Computed values

Ti3VMo(21-1) surface (space group P2_1/m, #11)
functional: DFT-r2SCAN
surface formation energy: 2.3 J m⁻²

GeSi3 (space group P-4m2, #115), face: (0 0 1)
functional: r²SCAN, with faces that a learned potential relaxed and DFT didn't
E_form of a 5 nm particle from MLFF-relaxed slabs not re-relaxed in DFT: 0.267 eV per atom

WMoSi4 (space group P4/mmm), (110) surface
functional: PET-MAD, on structures that it relaxed and DFT didn't
remark: on (110), with the saddle 0.06 eV below the gas
activation energy for dissociative chemisorption of H2O(g) (ML potential energies and geometries): 0.00 eV

Cu3ScO6(021) surface (space group Cmmm, #65)
functional: DFT-r2SCAN
remark: on (021), next to O and Sc
r²SCAN barrier height ΔE‡ for dissociating adsorbed H2: 0.89 eV
H2 dissociation barrier starting from the gas-phase molecule at the r2SCAN level: 0.79 eV
transition-state (TS) energy for H2 splitting at the r2SCAN level: 0.79 eV

Bi2TeO6 (space group C2/c)
functional: DFT-HSE06
calculated smallest valence-to-conduction band separation at the same k-point: 3.08 eV
calculated Eg (with SOC): 2.87 eV
crystal density: 7.35 g/cm^3
energy relative to the most stable decomposition products: 128 meV atom⁻¹

Bi2Ge3Se6 (space group R3m, #160)
functional: r²SCAN+D4
B0: 29 GPa

Lu5C2Cl9 (space group P-1, #2)
functional: DFT-r2SCAN
formation enthalpy: -2.0 eV per atom

ThMn2Co3 (space group P6/mmm), (20-21) surface
functional: DFT-r2SCAN
electron work function: 3.6 eV

Ba8Zn15BeO24 (space group Fmm2)
functional: r²SCANh
magnetic moment per atom: 0.0 μB/atom

IrZn7Ge8As12P4 (space group P1)
functional: HSEsol
crystal density: 5.47 g/cm^3
energy relative to the most stable decomposition products: 110 meV atom⁻¹

CdAlAsSe(010) surface (space group Pca2_1, #29), against: water
functional: r²SCAN+rVV10
ionization potential (semilocal DFT): 5.44 eV
electron affinity χ from a semilocal functional: 3.56 eV

Nb3Te2 (space group I4/mmm, #139)
functional: DFT-r2SCAN
elastic shear modulus: 25 GPa
tensile modulus: 65 GPa

LaFe2Al10 (space group Cmcm)
functional: DFT-r2SCAN
site magnetic moment (max.): 1.30 μB
magnetization: 0.00 T
absolute value of the spin polarization at EF: 0.00 %
energy of the lowest non-ferromagnetic order relative to the ferromagnetic state: -15 meV per magnetic atom

Ti6N5 (space group C2/m)
functional: DFT-PBEsol
formation enthalpy: -1.9 eV per atom

Ca3Ga2P4 (space group C2/c, #15)
functional: DFT-r2SCAN
ion-clamped dielectric constant (r²SCAN): 8.67

Rh2Ta9S6 (space group P-62m)
functional: DFT-r2SCAN
V/N: 19 Å³/atom

GeSiS4 (space group I-4, #82), point defect P(S)
functional: r²SCAN, against HSE06's band edges
donor depth below Ec: 2.51 eV
ionisation energy of the defect's deepest level with respect to the closer band edge: 1.51 eV
EA − EV of the dopant: 2.07 eV

Ti2GeN (space group P6_3/mmc, #194)
functional: DFT-r2SCAN
formation enthalpy: -1.3 eV per atom

Nb3AlC2 (space group P6_3/mmc, #194), isolated Li solute atom
functional: DFT-r2SCAN
solution enthalpy ΔH_sol of lithium: 0.86 eV
Li dissolution enthalpy under solute-saturated conditions: 0.86 eV
ΔV_rel(Li): 2.5 Å3

GdCo2Ni2B (space group Cmmm), (011) surface
functional: DFT-r2SCAN
surface formation energy: 2.1 J m⁻²

Ag5Au4 (space group I4/mmm, #139)
functional: DFT-r2SCAN
crystal density: 14.10 g/cm^3
energy relative to the most stable decomposition products: 9 meV atom⁻¹
atomization energy per atom: 3.18 eV per atom
DOS at the Fermi level: 0.26 per eV per atom

RuAl4 (space group P-421c), (103) surface
functional: DFT-r2SCAN
electron work function: 4.2 eV

Tb2Ir2Sn(010) surface (space group C2/c, #15)
functional: DFT-r2SCAN
electron work function: 3.6 eV

rock-salt LaTe (space group Fm-3m), temperature: 1500, phases: crystal
functional: r²SCAN+rVV10
volume of the crystal at 1500 K from ab initio molecular dynamics: 35.80 Å³/atom